- Y3PdZn3Si2 (yttrium palladium zinc silicide) (space group P-62m, no. 189), (10-10) surface plane, 5.9 Å thick layer: LDA D(E) averaged from about 0.2 eV below to about 0.2 eV above E_F 0.601 states/eV per atom
- Ti4Ni2P3 (titanium nickel phosphide) (space group Amm2, no. 38): optPBE-vdW D(E) averaged from about 0.2 eV below to about 0.2 eV above E_F 0.563 states/eV per atom
- Mn2ZnC, (11-20) film, about 8 Å thick (on the ordered crystal's own axes), with Fe for the outermost Mn: HSE06 D(E) averaged from about 0.2 eV below to about 0.2 eV above E_F 0.258 states/eV per atom, spin polarisation in the vicinity of the Fermi level 0.25 %, maximum local spin moment 2.876 μ_B
- intermetallic W2Co (space group I4/mcm, no. 140): PBEsol D(E) averaged from about 0.2 eV below to about 0.2 eV above E_F 0.855 states/eV per atom
- intermetallic BaCa2Mg, (110) slab, around 12 Å in thickness, indices relative to the ordered structure's axes: MS0 D(E) averaged from about 0.2 eV below to about 0.2 eV above E_F 1.093 states/eV per atom
- intermetallic NbRh, (101) slab, around 11 angstroms thick, outermost niobium swapped out for vanadium: N12 D(E) averaged from about 0.2 eV below to about 0.2 eV above E_F 1.090 states/eV per atom, spin polarisation in the vicinity of the Fermi level -2.22 %, maximum local spin moment 0.987 μ_B
- (010) intermetallic CaYIr2Ga surface (space group Imm2, no. 44), 8.6 Å thick layer: HSE06 (remark: doubtful) D(E) averaged from about 0.2 eV below to about 0.2 eV above E_F 0.311 states/eV per atom
- MoMnGaC (molybdenum manganese gallium carbide) (space group P-3m1, no. 164): r2SCAN D(E) averaged from about 0.2 eV below to about 0.2 eV above E_F 0.363 states/eV per atom, spin polarisation in the vicinity of the Fermi level -28.05 %, maximum local spin moment 2.476 μ_B
- CaAuAs (calcium gold arsenide) (space group P-6m2, no. 187): r²SCAN+rVV10+SOC D(E) averaged from about 0.2 eV below to about 0.2 eV above E_F 0.243 states/eV per atom, mean carrier speed at the Fermi energy 4.420 10⁵ m/s
- intermetallic Ir2In5, (001) slab, slab thickness of about 11 Å: HSE06 D(E) averaged from about 0.2 eV below to about 0.2 eV above E_F 0.293 states/eV per atom
- (110) intermetallic MnCo3Al4 surface (space group P4/mmm, no. 123), 8.0 Å thick layer: WC D(E) averaged from about 0.2 eV below to about 0.2 eV above E_F 0.676 states/eV per atom, spin polarisation in the vicinity of the Fermi level -11.58 %, maximum local spin moment 3.033 μ_B
- MoPtPdNi (space group P4mm), (110) surface, 5.7 Å film: EV93 D(E) averaged from about 0.2 eV below to about 0.2 eV above E_F 1.008 states/eV per atom